Computed values

Task: estimate the DFT-LDA result for tetragonal SnGe (I-4m2).
Answer: density of states within about 0.2 eV of the Fermi level 0.413 states/eV per atom and mean Fermi velocity 12.66 10⁵ m/s

Q: What does DFT (PBEsol) give for cubic PtGe (F-43m) (at the lattice parameters of SnGe)?
A: The density of states within about 0.2 eV of the Fermi level is 0.576 states/eV per atom and the mean Fermi velocity is 6.869 10⁵ m/s.